Computed values

crystal; symmetry; case; functional; remark; surface energy σ [J/m²]
Pd7InGe2; I4/mmm; (100) surface, 8.0 Å film; GGA-PBEsol; -; 1.5
HT-TiPtGe; Pnma; (001) facet, 15.0 Å slab; r²SCAN; -; 2.1
Zr4TiIn3; I4/mmm; (100) facet, 10.8 Å slab; PET-OMAD-S (machine-learned potential); -; 1.5
Hf4RuRh3; I4/mmm; (100) facet, 9.0 Å slab; PET-MAD-S 1.6 (machine-learned potential); -; 1.9
Ta4WRu; P4/mmm; (110) facet, 9.0 Å slab; GGA-PBEsol; -; 3.0
In2Ga2As3Sb; Cm; (010) facet, 4.2 Å slab; SevenNet-l3i5 (machine-learned potential); -; 0.3
Cu2HgSiSSe3; Cm; (010) facet, 12.0 Å slab; SevenNet-l3i5 (machine-learned potential); -; 0.3
MgCoGe; P4/nmm; (100) facet, 9.6 Å slab; r²SCAN; -; 1.5
RuIrO4; I4_1md; (110) facet, 8.9 Å slab; optPBE-vdW; doubtful: it includes the strain energy of another functional's geometry; 2.0
WFePt2; I4/mmm; (100) facet, 5.7 Å slab; HSE; doubtful: it includes the strain energy of another functional's geometry; 2.5
Sr2CoWO6; I4/m; (100) facet, 11.0 Å slab; r²SCAN; not the ground state; 1.2
Ir4Pt5; I4/mmm; (100) surface, 16.5 Å film; HSE03; doubtful: it includes the strain energy of another functional's geometry; 2.2
Sc4SnC2Se; P-6m2; (11-20) facet, 3.4 Å slab; HSE; doubtful: it includes the strain energy of another functional's geometry; 1.2
VPtGa; I4mm; (110) facet, 5.9 Å slab; MACE-MPA-0 (machine-learned potential); -; 1.5
PtPdCu2; Fm-3m; (110) surface, 8.4 Å film; EAM (force field); -; 1.8
ordered Ba0.75Ca0.25; P4/mmm; (110) facet, 16.9 Å slab; GGA-PBEsol; -; 0.4
Hf2AlC MAX phase; -; (10-10) facet, 11.2 Å slab; vdW-DF3-opt2; doubtful: it includes the strain energy of another functional's geometry; 2.7
rutile-type PdF2; P4_2/mnm; (001) facet, 5.2 Å slab; r²SCAN; -; 0.6
Mg3La3AuIn2; P-62m; (10-10) facet, 6.6 Å slab; HSE03; doubtful: it includes the strain energy of another functional's geometry; 1.0
Mg2Sc2Co; I4/mmm; (110) facet, 8.8 Å slab; r²SCAN; -; 1.2
Ta3W2Ru; P4/mmm; (110) facet, 6.8 Å slab; HSE; doubtful: it includes the strain energy of another functional's geometry; 3.3
BaZn2AlSn; I4mm; (100) facet, 4.6 Å slab; r2SCAN+D3(BJ)+SOC; -; 0.9
Y2Ge3N4O3; P-42_1m; (100) facet, 11.7 Å slab; GGA-PBEsol; -; 1.8
K2MgSnTe4; I-42m; (100) surface, 8.6 Å film; PBEsol+D3(BJ); doubtful: it includes the strain energy of another functional's geometry; 0.5